First-principles data

compound  case  method  remark  activation energy from the adsorbed state [eV]  TS energy relative to isolated reactants [eV]  overall activation energy (maximum energy increase from any state to any later state, including desorption) [eV]
α-cristobalite SiO2(101) with a single-silanol density of 4.9 nm⁻²  reaction O-H* + GeF4 → O-GeF3* + HF (first ligand exchange), simulation box cross-sectional area: 1.63 nm2  HSE06-D3(BJ)//r2SCAN+rVV10 with a ωB97M-V cluster correction  r2SCAN+rVV10 missed its lab check on barriers; the saddle covers only part of the step  0.56  -0.03  0.56